PBEsol predicts that the (100) surface of V5Ga3 (I-4m2) (7.3 Å film) has a density of states within about 0.2 eV of the Fermi level of 0.953 states/eV per atom.

r²SCAN+SOC gives FeGe2In3Sc3 (P-62m) a calculated band gap of 0.00 eV.

HISS gives Ge substituting for Sn in ScPt9Sn2 (P4/mmm) (1 in 4) a density of states within about 0.4 eV of the Fermi level of 0.345 states/eV per atom.

PBEsol gives O2RbSb (C2/c) a formation energy of -1.53 eV per atom.

HISS predicts that neutral Vac(O) in hexagonal silver nickel oxide (P6_3/mmc) (supercell size: 32 atoms) (remark: doubtful: the cells may differ in a second way, such as a distortion that only some of them made, so their differences needn't come from the stated change) has a largest spin moment on one atom of 1.739 μB.

HISS predicts that P(As) in AsBaIn (Pnma) (dopant: P, 25%) has a density of states within about 0.4 eV of the Fermi level of 0.127 states/eV per atom.

SCAN+rVV10 gives Mo6Nb (R-3m) a calculated band gap of 0.00 eV.

r²SCAN+SOC gives the (10-10) surface of Ir2MgSn2 (P-3m1) (film thickness 11.6 Å) (remark: doubtful: it includes the strain energy of another functional's geometry) a surface energy of 1.55 J/m².

r2SCAN gives Au substituting for Pb (site 1 of 2) in Pb2ZrNbO6 (R3m) (1 in 8) a lattice constant a of 5.830 Å, a lattice constant c of 14.20 Å, a mean distance from the doped site to its 3 nearest neighbours of 2.853 Å and a change in volume per atom of -1.079 %.

PET-OMAD-S (machine-learned potential) gives the (010) surface of Hg2Te3Zn (Cc) (film thickness 20.3 Å) a surface energy of 0.23 J/m².

r2SCAN gives the (110) surface of Hf4Ru5Y (P4/mmm) (film thickness 9.1 Å) a work function of 4.23 eV.

r2SCAN predicts that AuC2Co2La4Pd (I4/mmm) has an elastic Debye temperature of 262.9 K.

HSE06 predicts that Ag(W) in tungsten diphosphide (C2/m) (dopant: Ag, 16.7%) has a density of states within about 0.4 eV of the Fermi level of 0.219 states/eV per atom.

LDA predicts that Ge(Al) (next to 8 Al and 4 V) in Al6TaV (P4/mmm) (dopant: Ge, 16.7%) has a density of states within about 0.4 eV of the Fermi level of 0.474 states/eV per atom.

rVV10 gives neutral Vac(Zn) (3-fold site) in GeN4SiZn2 (Pm) (pure-element reservoirs, 32-atom supercell) (remark: doubtful: it includes the strain energy of another functional's geometry) a formation energy of 3.72 eV.

r²SCAN+SOC predicts that TaW2Mo3 (P4/mmm) has a density of states within about 0.4 eV of the Fermi level of 0.448 states/eV per atom.

PBEsol gives IrRh8 (I4/mmm) (remark: without LO-TO splitting) a highest zone-center phonon frequency of 232 cm⁻¹.

r2SCAN gives N(C) (site 2 of 3) in C3Ta2TiV3 (P3m1) (dopant: N, 16.7%) a lattice constant a of 2.989 Å, a lattice constant c of 14.11 Å, a mean distance from the doped site to its 6 nearest neighbours of 2.087 Å and a change in volume per atom of -0.543 %.

r2SCAN gives Cd substituting for In in Mg7In2Ga2 (C2/m) (1 in 6) a lattice constant a of 6.952 Å, a lattice constant b of 8.515 Å, a lattice constant c of 8.437 Å, a mean distance from the doped site to its 13 nearest neighbours of 3.214 Å and a change in volume per atom of -0.599 %.

r2SCAN gives the (010) surface of ytterbium dibromide (Pnnm) (film thickness 6.8 Å) (remark: 4f levels left out) an electron affinity of 2.46 eV.

r2SCAN gives Ga(Pd) in In7Pd3 (Im-3m) (1/12 substitution) (remark: doubtful) a substitution energy of 1.82 eV.

r²SCAN+rVV10 gives Nb(Al) (next to 8 Al and 4 Ti) in r-Al2Ti (1/16 substitution) a density of states within about 0.4 eV of the Fermi level of 0.472 states/eV per atom.

r²SCAN-L gives potassium silver trifluoride (Pnma) a density of states within about 0.4 eV of the Fermi level of 0.298 states/eV per atom.

HSE06 gives F16La3Na3O2Sr3 (P1) (closely spaced dopants) a lattice constant a of 7.197 Å, a lattice constant b of 7.394 Å, a lattice constant c of 7.488 Å and a shortest distance between the two O atoms of 1.477 Å.